Computed values

1. Zn6S5Se in R3, #146: PBEsol formation energy -0.78 eV/atom
2. ScNb2Si2 in P4/mbm: SevenNet-l3i5 (machine-learned potential) formation energy -0.63 eV/atom
3. Zr10AlSnSb4 in I422: PBEsol formation energy -0.74 eV/atom
4. Rh3Ga in Pmmn: r2SCAN+SOC (remark: doubtful: it includes the strain energy of another functional's geometry) formation energy -0.31 eV/atom
5. ordered GaP0.4Sb0.6 in R3m, #160: PET-OMAD-S (machine-learned potential) formation energy -0.17 eV/atom
6. In4NPAs2 in Pmm2, #25: PET-OMAD-S (machine-learned potential) formation energy -0.05 eV/atom
7. Sc2Au3Ag in P4mm, #99: PBEsol formation energy -0.74 eV/atom
8. LaYAgCu in F-43m: PBEsol formation energy -0.18 eV/atom
9. ordered Ga0.25Al0.75As0.25P0.25Sb0.5 in Cm, #8: HSE06 formation energy -0.40 eV/atom
10. Ir4Rh6NiPt3 in P1: PET-OMat-S (machine-learned potential) formation energy 0.00 eV/atom
11. Ba2AuO2Br in R-3m, #166: r2SCAN+D4 formation energy -2.26 eV/atom
12. Rh8Co in I4/mmm, #139: PBEsol (remark: not the ground state) formation energy 0.03 eV/atom
13. LaPdAgSn2 in P4/nmm: MACE-MPA-0 (machine-learned potential) formation energy -0.67 eV/atom
14. Te4O9 in R-3, #148: LDA (remark: doubtful: it includes the strain energy of another functional's geometry) formation energy -1.34 eV/atom
15. HfPo in P6_3/mmc, #194: HSE06 (remark: doubtful: it includes the strain energy of another functional's geometry) formation energy -0.25 eV/atom
16. Fe5PtPdNi3 in P4mm, #99: PBEsol formation energy -0.04 eV/atom
17. KAg2VO4 in I-42m, #121: mBEEF (remark: doubtful: it includes the strain energy of another functional's geometry) formation energy -1.66 eV/atom
18. Hf2Zr2S5Te3 in Pm, sheet, 1 layer: PET-MAD-S 1.6 (machine-learned potential) (remark: doubtful: it includes the strain energy of another functional's geometry) formation energy -1.51 eV/atom
19. Y3LuSi4 in Cm, #8: PBEsol formation energy -0.91 eV/atom
20. Al2SeS2 in Cc, #9: HSE06 formation energy -1.11 eV/atom
21. PbSn3Te3Se in Amm2, #38: PET-OMAD-S (machine-learned potential) formation energy -0.34 eV/atom
22. cherepanovite (RhAs): PBEsol formation energy -0.49 eV/atom
23. MnAg8Cu2 in C2/m, #12: MACE-MPA-0 (machine-learned potential) formation energy 0.10 eV/atom
24. ordered AgTe1.5S0.5 in Cc, #9: PBEsol formation energy 0.01 eV/atom
25. ordered Hg0.4Zn0.6S0.8Se0.2 in Cm, #8: PBEsol formation energy -0.54 eV/atom
26. TiInNi2O6 in R3, #146: WC (remark: doubtful: it includes the strain energy of another functional's geometry) formation energy -1.69 eV/atom
27. YAuAgIn in F-43m, #216: r2SCAN+rVV10 formation energy -0.62 eV/atom
28. Sc3CP in Cmcm: r2SCAN formation energy -1.08 eV/atom
29. ordered In0.5Al0.5P0.25Sb0.5As0.25 in Cmm2, #35: r2SCAN formation energy -0.33 eV/atom
30. Sc2Cu6Ge in C2/m, #12: r2SCAN formation energy -0.24 eV/atom
31. ordered Ag2GeS2Te0.5Se0.5 in Cm, #8: PBEsol formation energy -0.18 eV/atom
32. SrCaZn2Sn2 in P3m1: HSE06 (remark: doubtful: it includes the strain energy of another functional's geometry) formation energy -0.54 eV/atom